Simulation summary

PBE+D3(BJ) predicts that HfMoS4 (space group P-6m2, no. 187) (-1% biaxial strain in the (0001) plane) (remark: doubtful) has a DOS near E_F (about ±0.2 eV) of 0.130 states/eV per atom.

AM05 gives elemental tantalum (space group Im-3m, no. 229) (+2.25% shear strain between [110] and [001]) a DOS near E_F (about ±0.2 eV) of 1.290 states/eV per atom, a Fermi velocity averaged over the Fermi surface of 6.152 10⁵ m/s, an E(ε) − E(0) of 2.228 meV per atom and a shear component of the stress tensor of 1.863 GPa.

DFT (PBEsol) gives Nb (space group Im-3m) (+2% biaxial strain in the (001) plane, other dimensions held) a DOS near E_F (about ±0.2 eV) of 1.553 states/eV per atom, a Fermi velocity averaged over the Fermi surface of 5.456 10⁵ m/s and an average in-plane stress (tensile positive) of 7.565 GPa.

DFT (PBE) predicts that B2 cobalt monoaluminide (space group Pm-3m, no. 221) (+1% biaxial strain in the (110) plane) has a DOS near E_F (about ±0.2 eV) of 0.457 states/eV per atom, a Fermi velocity averaged over the Fermi surface of 3.007 10⁵ m/s, an E(ε) − E(0) of 2.779 meV per atom and an average in-plane stress (tensile positive) of 3.692 GPa.